crystal; case; theory; remark; E(+1/0) − Ev, 1L-WS2 [eV]; E(0/-1) − Ev, 1L-WS2 [eV]
S vacancy plus N close to the interface between amorphous HfO2 and a WS2 monolayer; 1.5 Å into the monolayer WS2 from interface 1; HSE06+D3(BJ); "one site in one model; this method missed its lab check"; 0.04; 0.61